formation of Ru(CO)3* and CH2CHCHCH2* from Ru(CH2CHCHCH2)(CO)3* on the (0001) facet of Ru already carrying 1.9 CH2CHCHCH2* per nm², cell cross-section 1.59 nm^2 / rev-vdW-DF2 (remark: this method missed its lab check on clean surfaces' barriers; a ligand is bound by another atom than usual) / activation energy from the adsorbed reactant 1.01 eV
CH* → C* + H* on O-precovered Ir(111) (9.7 O atoms/nm²), cell cross-section 1.03 nm^2 / optB88-vdW//rev-vdW-DF2 (remark: the same calculation in rev-vdW-DF2 missed its lab check on clean surfaces' barriers; the layer rearranges into a higher form than its reference, and a lower one may exist; the barrier may be too high, as the path starts above the reactants' lowest state; the search may have missed a lower arrangement of the layer) / activation energy from the adsorbed reactant 1.71 eV / Ea of the reverse step, with the products adsorbed apart as the reference 0.11 eV